Calculated properties

## reaction Ti(HN(CH3)2)(N(CH3)2)2(NH2)(Cp)* → Ti(N(CH3)2)2(NH2)(Cp)* + HN(CH3)2* on N/Ti-terminated TiN(100)
rev-vdW-DF2 results
d(Ti–N) at the transition state for the bond being cleaved: 2.92 Å
imaginary frequency of the transition state (magnitude, rigid slab): 52 1/cm
Q_ads^TS (Bader, net): -0.68 e
zero-point energy correction to the forward activation energy: -0.03 eV